HSE06 run on monoclinic Cd3ZnSSeTe2 in Cm finished: mass density = 5.417 g/cc, average nearest-neighbour interatomic distance = 2.544 Å, unit cell dimension a = 8.713 Å, lattice constant b = 8.798 Å, c = 7.524 Å, lattice parameter β (conventional cell) = 125.2 deg
HSE06 run on tetragonal rubidium gallium telluride (RbGaTe2) in I4/mcm finished: minimum optical phonon frequency ω_min at the Γ point (imaginary modes negative) = 47.85 cm^-1
r2SCAN run on rhombohedral Ge7Si3 in R3m, +2.4% (11-20) biaxial strain finished: minimum optical phonon frequency ω_min at the Γ point (imaginary modes negative) = 54.84 cm^-1
vdW-DF-cx run on rhombohedral LaBr2I in R-3m finished: formation energy = -2.04 eV per atom
MACE-MPA-0 (machine-learned potential) run on tetragonal Zr-V-Al compound ZrVAl2 in P4/mmm (remark: without LO-TO splitting) finished: maximum zone-center phonon frequency (no LO-TO splitting) = 290 cm^-1
r²SCAN+SOC run on tetragonal Zr-Al compound Zr2Al in I4/mcm finished: DOS within ~0.2 eV of EF = 1.045 states/eV per atom
r2SCAN run on orthorhombic Si2CN4 in Aea2, [001], [100] shear strain component = +2.25% (remark: without LO-TO splitting) finished: maximum zone-center phonon frequency (no LO-TO splitting) = 2336 cm^-1
optB86b-vdW run on orthorhombic La-Sc-Ni compound LaScNi2 in Amm2 (remark: doubtful: it includes the strain energy of another functional's geometry) finished: formation energy = -0.38 eV per atom
HSE06 run on tetragonal beryllium silver gallium selenide (Be2AgGaSe4) in I-42m finished: formation energy = -0.69 eV per atom
PBEsol run on orthorhombic ZnMgNa2B2N4 in C222 finished: me* = 0.45 m_0
LDA run on trigonal Ca2GeSe3 in P-3m1 finished: mh* (harmonic average over directions) = 0.606 m_0
r2SCAN run on trigonal Y3Sb2Te in P-3m1 finished: elastic stiffness c33 = 97.03 GPa, elastic stiffness c44 = 53.05 GPa, Poisson's ratio (Voigt–Reuss–Hill average) = 0.243, polycrystalline longitudinal sound velocity = 4.406 km/s, S-wave velocity of the polycrystalline material = 2.567 km/s, ΘD (elastic) = 273.4 K
LDA run on tetragonal titanium aluminum carbide (TiAlC2) in P4/mmm finished: minimum optical phonon frequency ω_min at the Γ point (imaginary modes negative) = 203.5 cm^-1
rMGGAC run on tetragonal Pb2HfSiO8 in I-4m2 finished: me* = 0.28 m_0
PBEsol run on rhombohedral indium aluminum antimonide (In5Al2Sb7) in R3m finished: minimum optical phonon frequency ω_min at the Γ point (imaginary modes negative) = 20.78 cm^-1, κl,avg (300 K) = 9.053 W/m·K, 300 K lattice thermal conductivity (LTC) transverse to the c axis = 9.831 W/m·K, c-axis component of the lattice thermal conductivity tensor at 300 K = 7.499 W/m·K, isotopically pure lattice thermal conductivity κ_pure at 300 K, averaged over x, y and z = 9.109 W/m·K
r2SCAN run on beta-Y2NCl3 finished: low-frequency dielectric constant = 8.2
r²SCAN+SOC run on tetragonal Mo2W2GeSi7 in P4mm finished: formation energy = -0.32 eV per atom
MS-B86bl run on trigonal B4N2PAs in P3m1, [11-20], [0001] shear strain component = +0.75% finished: DOS within ~0.2 eV of EF = 0.051 states/eV per atom, ΔE vs. the undeformed cell = 0.264 meV atom⁻¹, τ_shear = 1.107 GPa
r²SCAN+rVV10 run on rhombohedral Fe2AgIO6 in R3 finished: formation energy = -0.99 eV per atom
r2SCAN run on rhombohedral aluminum chloride (AlCl3) in R-3c finished: highest phonon frequency at q = 0 for the cell used in the calculation = 363.1 cm^-1
WC run on trigonal GaB2P3 in P3m1 finished: minimum optical phonon frequency ω_min at the Γ point (imaginary modes negative) = 99.13 cm^-1
PBEsol run on tetragonal Zr-Pt-Ag compound ZrPtAg in I4mm, keeping the TiPtAg lattice finished: DOS within ~0.2 eV of EF = 0.405 states/eV per atom, ⟨vF⟩ = 5.190 10⁵ m/s
HSE06 run on cubic W-Sn compound W3Sn in Pm-3n finished: minimum optical phonon frequency ω_min at the Γ point (imaginary modes negative) = 83.55 cm^-1
MN15 run on tetragonal magnesium gold gallium selenide (Mg2AuGaSe4) in I-42m, 2 GPa finished: atomic volume = 24.5 Å3/atom